Computed values

We ran DFT-HSE06 on interstitial hydrogen neighboring a barium dopant on a hafnium site (Hᵢ–Ba_{Hf}) in monoclinic hafnium oxide (charge 0, spin 1/2, about C1 symmetry, nucleus: Hf with 7 O at 2.00 to 2.77 Å, 2.77 Å from the atom with the most spin) (remark: this charge is never the stable one; the isotropic part lacks core polarization) and found that its isotropic ¹⁷⁷Hf hyperfine coupling a is -14.8 MHz and its axial ¹⁷⁷Hf hyperfine coupling b (A∥ = a + 2b) is 0.33 MHz.